Relaxed structures from a DFT study of (CH3)2NNH2 adsorbed on Mo(110) precovered with 10.7 NH per nm²

They can include metastable forms and reference structures, such as a clean host or a free molecule. Learned potentials proposed many of the starting structures, and made any amorphous part.

A slab (C2H20Mo64N14), relaxed in rev-vdW-DF2 with the first 32 atoms held:
100
Lattice="10.9074 0 0 -3.6358 10.2836 0 0 0 25" pbc="T T F"
Mo 0 0 6
Mo 2.727 0 6
Mo 5.454 0 6
Mo 8.181 0 6
Mo -0.909 2.571 6
Mo 1.818 2.571 6
Mo 4.545 2.571 6
Mo 7.272 2.571 6
Mo -1.818 5.142 6
Mo 0.909 5.142 6
Mo 3.636 5.142 6
Mo 6.363 5.142 6
Mo -2.727 7.713 6
Mo 0 7.713 6
Mo 2.727 7.713 6
Mo 5.454 7.713 6
Mo 0.909 1.285 8.226
Mo 3.636 1.285 8.226
Mo 6.363 1.285 8.226
Mo 9.089 1.285 8.226
Mo 0 3.856 8.226
Mo 2.727 3.856 8.226
Mo 5.454 3.856 8.226
Mo 8.181 3.856 8.226
Mo -0.909 6.427 8.226
Mo 1.818 6.427 8.226
Mo 4.545 6.427 8.226
Mo 7.272 6.427 8.226
Mo -1.818 8.998 8.226
Mo 0.909 8.998 8.226
Mo 3.636 8.998 8.226
Mo 6.363 8.998 8.226
Mo 8.159 0.079 10.445
Mo 1.829 2.53 10.437
Mo 7.244 2.644 10.45
Mo 6.33 5.213 10.447
Mo 0.013 7.664 10.444
Mo -0.899 10.237 10.436
Mo 0.007 0.016 10.487
Mo 5.417 0.018 10.453
Mo -0.905 2.587 10.48
Mo 4.506 2.586 10.456
Mo 0.931 5.105 10.47
Mo -1.821 5.155 10.472
Mo 3.582 5.168 10.486
Mo -2.728 7.729 10.484
Mo 2.691 7.73 10.457
Mo 5.427 7.788 10.455
Mo 3.673 0.904 12.698
Mo 0.927 1.076 12.729
Mo 6.23 1.704 12.678
Mo 2.781 3.471 12.704
Mo -0.002 3.637 12.693
Mo 5.323 4.266 12.676
Mo -0.933 6.214 12.69
Mo 4.394 6.846 12.686
Mo 0.949 8.626 12.693
Mo -1.802 8.789 12.738
Mo 3.501 9.421 12.664
Mo 8.992 1.37 12.76
Mo 8.075 3.938 12.753
Mo 7.163 6.513 12.756
Mo 6.266 9.086 12.762
Mo 1.837 6.012 12.869
N 5.421 0.014 13.715
N 4.513 2.576 13.726
N 3.645 5.143 13.747
N 2.718 7.759 13.737
N -0.349 2.064 13.982
N 7.674 2.324 14.017
N -1.263 4.627 13.952
N 6.764 4.896 14.014
N -2.175 7.195 13.987
N 5.851 7.467 14.012
N -3.08 9.774 13.991
N 4.944 10.036 14.014
H 5.455 0 14.745
H 4.55 2.562 14.756
H 3.723 5.1 14.775
H 2.814 7.866 14.761
H -0.451 2.089 15.003
H 7.673 2.356 15.045
H -1.252 4.618 14.979
H 6.762 4.915 15.042
H -2.295 7.182 15.007
H 5.838 7.484 15.04
H -3.178 9.791 15.012
H 4.934 10.063 15.042
H 0.448 6.704 15.157
H 1.787 3.467 15.348
N 1.185 5.996 15.301
H 1.986 6.482 15.755
N 0.667 5.011 16.209
C 1.622 3.924 16.338
H 2.599 4.27 16.753
H 1.209 3.163 17.015
H -0.397 6.417 17.348
C 0.352 5.624 17.492
H 1.25 6.069 17.977
H -0.069 4.864 18.165

A slab (C2H20Mo64N14), relaxed in rev-vdW-DF2 with the first 32 atoms held:
100
Lattice="10.9074 0 0 -3.6358 10.2836 0 0 0 25" pbc="T T F"
Mo 0 0 6
Mo 2.727 0 6
Mo 5.454 0 6
Mo 8.181 0 6
Mo -0.909 2.571 6
Mo 1.818 2.571 6
Mo 4.545 2.571 6
Mo 7.272 2.571 6
Mo -1.818 5.142 6
Mo 0.909 5.142 6
Mo 3.636 5.142 6
Mo 6.363 5.142 6
Mo -2.727 7.713 6
Mo 0 7.713 6
Mo 2.727 7.713 6
Mo 5.454 7.713 6
Mo 0.909 1.285 8.226
Mo 3.636 1.285 8.226
Mo 6.363 1.285 8.226
Mo 9.089 1.285 8.226
Mo 0 3.856 8.226
Mo 2.727 3.856 8.226
Mo 5.454 3.856 8.226
Mo 8.181 3.856 8.226
Mo -0.909 6.427 8.226
Mo 1.818 6.427 8.226
Mo 4.545 6.427 8.226
Mo 7.272 6.427 8.226
Mo -1.818 8.998 8.226
Mo 0.909 8.998 8.226
Mo 3.636 8.998 8.226
Mo 6.363 8.998 8.226
Mo 1.827 2.528 10.441
Mo 0.917 5.098 10.44
Mo 0.006 7.668 10.434
Mo -0.9 10.241 10.439
Mo 0.002 0.017 10.489
Mo 5.417 0.016 10.456
Mo 8.153 0.075 10.456
Mo -0.908 2.588 10.488
Mo 4.507 2.587 10.461
Mo 7.244 2.645 10.456
Mo -1.817 5.158 10.488
Mo 3.599 5.157 10.46
Mo 6.336 5.215 10.456
Mo -2.726 7.73 10.489
Mo 2.692 7.727 10.453
Mo 5.427 7.787 10.456
Mo 3.667 0.923 12.7
Mo 0.922 1.077 12.73
Mo 6.228 1.711 12.689
Mo 2.758 3.493 12.702
Mo 0.012 3.648 12.73
Mo 5.317 4.282 12.69
Mo 1.846 6.067 12.692
Mo -0.896 6.219 12.732
Mo 4.407 6.855 12.687
Mo 0.941 8.64 12.677
Mo -1.803 8.788 12.735
Mo 3.501 9.423 12.686
Mo 8.993 1.375 12.768
Mo 8.084 3.946 12.767
Mo 7.175 6.516 12.769
Mo 6.266 9.086 12.768
N 5.412 0.022 13.719
N 4.502 2.594 13.727
N 3.59 5.168 13.724
N 2.681 7.738 13.702
N -0.347 2.063 13.992
N 7.674 2.329 14.024
N -1.256 4.634 13.995
N 6.764 4.899 14.025
N -2.168 7.204 13.999
N 5.855 7.47 14.024
N -3.074 9.778 13.994
N 4.947 10.041 14.024
H 2.642 7.726 14.741
H 1.776 10.262 14.75
H 4.531 2.569 14.757
H 3.618 5.161 14.755
H -0.431 2.074 15.015
H -1.356 4.633 15.017
H -2.268 7.207 15.02
H -3.168 9.797 15.016
H 7.664 2.353 15.052
H 6.759 4.924 15.053
H 5.841 7.498 15.052
H 4.93 10.066 15.051
H 0.293 8.526 15.461
H 0.596 6.102 15.781
N 0.739 8.695 16.379
N 1.73 7.68 16.57
C 1.149 6.347 16.701
H 1.95 5.602 16.831
H -0.011 8.585 17.088
H 2.99 9.037 17.534
H 0.459 6.283 17.574
C 2.558 8.043 17.708
H 3.367 7.307 17.818
H 1.979 8.071 18.659

A slab (C2H20Mo64N14), relaxed in rev-vdW-DF2 with the first 32 atoms held:
100
Lattice="10.9074 0 0 -3.6358 10.2836 0 0 0 25" pbc="T T F"
Mo 0 0 6
Mo 2.727 0 6
Mo 5.454 0 6
Mo 8.181 0 6
Mo -0.909 2.571 6
Mo 1.818 2.571 6
Mo 4.545 2.571 6
Mo 7.272 2.571 6
Mo -1.818 5.142 6
Mo 0.909 5.142 6
Mo 3.636 5.142 6
Mo 6.363 5.142 6
Mo -2.727 7.713 6
Mo 0 7.713 6
Mo 2.727 7.713 6
Mo 5.454 7.713 6
Mo 0.909 1.285 8.226
Mo 3.636 1.285 8.226
Mo 6.363 1.285 8.226
Mo 9.089 1.285 8.226
Mo 0 3.856 8.226
Mo 2.727 3.856 8.226
Mo 5.454 3.856 8.226
Mo 8.181 3.856 8.226
Mo -0.909 6.427 8.226
Mo 1.818 6.427 8.226
Mo 4.545 6.427 8.226
Mo 7.272 6.427 8.226
Mo -1.818 8.998 8.226
Mo 0.909 8.998 8.226
Mo 3.636 8.998 8.226
Mo 6.363 8.998 8.226
Mo 1.827 2.528 10.441
Mo 0.917 5.098 10.44
Mo 0.006 7.668 10.434
Mo -0.9 10.241 10.439
Mo 0.002 0.017 10.489
Mo 5.417 0.016 10.456
Mo 8.153 0.075 10.456
Mo -0.908 2.587 10.488
Mo 4.507 2.587 10.461
Mo 7.244 2.645 10.456
Mo -1.817 5.158 10.488
Mo 3.599 5.157 10.46
Mo 6.335 5.216 10.456
Mo -2.726 7.73 10.489
Mo 2.692 7.727 10.454
Mo 5.427 7.787 10.456
Mo 3.667 0.924 12.699
Mo 0.921 1.077 12.73
Mo 6.227 1.711 12.689
Mo 2.758 3.493 12.702
Mo 0.012 3.648 12.73
Mo 5.317 4.283 12.69
Mo 1.846 6.068 12.692
Mo -0.897 6.219 12.731
Mo 4.406 6.856 12.689
Mo 0.941 8.641 12.677
Mo -1.803 8.789 12.735
Mo 3.501 9.423 12.686
Mo 8.993 1.375 12.768
Mo 8.083 3.946 12.767
Mo 7.175 6.517 12.769
Mo 6.266 9.087 12.768
N 5.412 0.022 13.718
N 4.501 2.594 13.727
N 3.589 5.169 13.724
N 2.679 7.739 13.703
N -0.347 2.063 13.992
N 7.674 2.329 14.024
N -1.257 4.634 13.995
N 6.764 4.899 14.025
N -2.168 7.204 13.998
N 5.854 7.47 14.025
N -3.074 9.778 13.994
N 4.946 10.041 14.024
H 2.634 7.73 14.742
H 1.776 10.265 14.749
H 4.531 2.569 14.757
H 3.616 5.161 14.755
H -0.431 2.075 15.015
H -1.356 4.631 15.016
H -2.268 7.207 15.02
H -3.168 9.797 15.016
H 7.663 2.353 15.052
H 6.759 4.924 15.053
H 5.841 7.499 15.053
H 4.93 10.066 15.051
H 0.26 8.584 15.451
H 0.515 6.158 15.758
N 0.703 8.743 16.372
N 1.673 7.708 16.567
C 1.064 6.386 16.685
H 1.848 5.625 16.817
H -0.054 8.646 17.076
H 0.365 6.331 17.551
H 2.946 9.035 17.556
C 2.492 8.049 17.719
H 3.285 7.296 17.835
H 1.901 8.082 18.662

A slab (C2H20Mo64N14), relaxed in rev-vdW-DF2 with the first 32 atoms held:
100
Lattice="10.9074 0 0 -3.6358 10.2836 0 0 0 25" pbc="T T F"
Mo 0 0 6
Mo 2.727 0 6
Mo 5.454 0 6
Mo 8.181 0 6
Mo -0.909 2.571 6
Mo 1.818 2.571 6
Mo 4.545 2.571 6
Mo 7.272 2.571 6
Mo -1.818 5.142 6
Mo 0.909 5.142 6
Mo 3.636 5.142 6
Mo 6.363 5.142 6
Mo -2.727 7.713 6
Mo 0 7.713 6
Mo 2.727 7.713 6
Mo 5.454 7.713 6
Mo 0.909 1.285 8.226
Mo 3.636 1.285 8.226
Mo 6.363 1.285 8.226
Mo 9.089 1.285 8.226
Mo 0 3.856 8.226
Mo 2.727 3.856 8.226
Mo 5.454 3.856 8.226
Mo 8.181 3.856 8.226
Mo -0.909 6.427 8.226
Mo 1.818 6.427 8.226
Mo 4.545 6.427 8.226
Mo 7.272 6.427 8.226
Mo -1.818 8.998 8.226
Mo 0.909 8.998 8.226
Mo 3.636 8.998 8.226
Mo 6.363 8.998 8.226
Mo 8.17 0.079 10.416
Mo 1.826 2.537 10.438
Mo 4.494 2.602 10.439
Mo 2.718 7.709 10.428
Mo -0.912 10.242 10.427
Mo 0.003 0.005 10.473
Mo 5.398 0.015 10.471
Mo -0.909 2.594 10.48
Mo 7.219 2.629 10.48
Mo 0.934 5.117 10.471
Mo -1.823 5.154 10.478
Mo 3.588 5.168 10.483
Mo 6.327 5.203 10.468
Mo 0.018 7.684 10.478
Mo 8.175 7.72 10.464
Mo 5.436 7.777 10.454
Mo 1.037 8.813 12.629
Mo 3.608 9.401 12.615
Mo 3.511 0.982 12.699
Mo 0.856 1.115 12.704
Mo 6.185 1.581 12.65
Mo 2.764 3.517 12.704
Mo -0.008 3.664 12.692
Mo 5.317 4.248 12.689
Mo -0.929 6.23 12.68
Mo 4.42 6.849 12.699
Mo 8.985 1.377 12.755
Mo 8.06 3.934 12.755
Mo 7.198 6.531 12.781
Mo -1.79 8.827 12.795
Mo 6.301 9.082 12.765
Mo 1.838 6.116 12.853
N 4.538 2.516 13.745
N 2.724 7.872 13.743
N 3.619 5.166 13.763
N -1.282 4.641 13.939
N -0.383 2.097 13.983
N 7.62 2.29 13.972
N 6.764 4.891 14.018
N -2.137 7.201 14.022
N 5.878 7.47 14.029
N -0.248 9.661 14.017
N -3.096 9.83 14.006
N 4.964 10.045 14.012
H 4.564 2.532 14.775
H 3.696 5.117 14.792
H 2.843 7.967 14.765
H -0.459 2.103 15.007
H 7.583 2.319 14.999
H -1.265 4.694 14.965
H 6.758 4.922 15.045
H -2.222 7.147 15.045
H -0.302 9.686 15.044
H -3.182 9.889 15.027
H 4.942 10.062 15.04
H 0.475 6.974 15.121
H 5.87 7.499 15.057
N 1.144 6.203 15.263
H 1.61 3.66 15.395
H 1.988 6.616 15.708
N 0.546 5.279 16.188
C 1.439 4.147 16.37
H 2.42 4.453 16.806
H 0.968 3.426 17.054
H -0.452 6.782 17.26
C 0.244 5.951 17.445
H 1.158 6.354 17.938
H -0.237 5.237 18.129

A slab (C2H20Mo64N14), relaxed in rev-vdW-DF2 with the first 32 atoms held:
100
Lattice="10.9074 0 0 -3.6358 10.2836 0 0 0 25" pbc="T T F"
Mo 0 0 6
Mo 2.727 0 6
Mo 5.454 0 6
Mo 8.181 0 6
Mo -0.909 2.571 6
Mo 1.818 2.571 6
Mo 4.545 2.571 6
Mo 7.272 2.571 6
Mo -1.818 5.142 6
Mo 0.909 5.142 6
Mo 3.636 5.142 6
Mo 6.363 5.142 6
Mo -2.727 7.713 6
Mo 0 7.713 6
Mo 2.727 7.713 6
Mo 5.454 7.713 6
Mo 0.909 1.285 8.226
Mo 3.636 1.285 8.226
Mo 6.363 1.285 8.226
Mo 9.089 1.285 8.226
Mo 0 3.856 8.226
Mo 2.727 3.856 8.226
Mo 5.454 3.856 8.226
Mo 8.181 3.856 8.226
Mo -0.909 6.427 8.226
Mo 1.818 6.427 8.226
Mo 4.545 6.427 8.226
Mo 7.272 6.427 8.226
Mo -1.818 8.998 8.226
Mo 0.909 8.998 8.226
Mo 3.636 8.998 8.226
Mo 6.363 8.998 8.226
Mo 1.827 2.529 10.436
Mo 0.917 5.1 10.44
Mo 0.009 7.67 10.44
Mo -0.899 10.24 10.436
Mo 0 0.015 10.483
Mo 5.416 0.017 10.46
Mo 8.152 0.075 10.455
Mo -0.909 2.588 10.485
Mo 4.508 2.587 10.459
Mo 7.244 2.646 10.455
Mo -1.816 5.16 10.489
Mo 3.597 5.158 10.461
Mo 6.335 5.217 10.455
Mo -2.725 7.729 10.487
Mo 2.689 7.729 10.461
Mo 5.426 7.787 10.456
Mo 3.668 0.923 12.696
Mo 0.919 1.077 12.712
Mo 6.227 1.713 12.688
Mo 2.759 3.495 12.698
Mo 0.014 3.65 12.724
Mo 5.318 4.283 12.688
Mo 1.849 6.065 12.702
Mo -0.896 6.221 12.733
Mo 4.409 6.855 12.689
Mo 0.94 8.635 12.701
Mo -1.805 8.793 12.728
Mo 3.499 9.425 12.686
Mo 8.992 1.376 12.764
Mo 8.084 3.947 12.766
Mo 7.175 6.518 12.767
Mo 6.266 9.088 12.766
N 5.411 0.025 13.725
N 4.498 2.595 13.728
N 3.594 5.167 13.728
N 2.685 7.738 13.727
N -0.347 2.064 13.972
N 7.674 2.329 14.024
N -1.257 4.633 13.991
N 6.765 4.9 14.024
N -2.168 7.209 13.992
N 5.856 7.472 14.025
N -3.073 9.783 13.986
N 4.946 10.042 14.022
H 5.441 0.009 14.756
H 4.535 2.58 14.759
H 3.629 5.153 14.758
H 2.715 7.723 14.757
H -0.378 2.049 15.004
H -1.347 4.636 15.013
H -2.26 7.234 15.014
H -3.164 9.809 15.011
H 7.679 2.361 15.052
H 6.763 4.927 15.052
H 5.859 7.501 15.053
H 4.936 10.065 15.05
H 2.052 1.235 15.819
H 1.951 2.928 16.366
C 1.762 1.884 16.657
N 0.339 1.719 16.924
H 9.968 0.205 17.145
N 0.076 0.337 17.184
H 2.383 1.638 17.549
H 0.073 3.642 17.716
C -0.126 2.595 17.99
H 0.376 0.092 18.146
H 9.697 2.47 18.123
H 0.378 2.379 18.96
